Computed values

VSi2 [P6222], bound P–vacancy pair, with the vacancy on the Si site,, 5 V and 9 Si around the phosphorus atom | r2SCAN (remark: not checked against measurements) | interstitial P–vacancy binding energy without zero-point correction (positive = attractive): 6.34 eV | binding energy E_b between the vacancy and the P interstitial (zero-point vibrations included, positive if binding is favourable): 6.36 eV
Ti2N [P42/mnm], bound P–vacancy pair, with the vacancy on the Ti site,, P surrounded by 5 Ti and 1 N, with matrix N pushed off the regular sites | r2SCAN (remark: not checked against measurements; the lowest interstitial has a host atom off its site, which may take a high barrier to reach; in the undisturbed crystal it would dissolve less, bind to vacancies more strongly and perhaps move faster) | interstitial P–vacancy binding energy without zero-point correction (positive = attractive): 1.36 eV | binding energy E_b between the vacancy and the P interstitial (zero-point vibrations included, positive if binding is favourable): 1.38 eV